Simulation summary

Task: estimate the r2SCANh result for triclinic Be8GeTe12Zn3 [P1].
Answer: ΔEf -0.43 eV/atom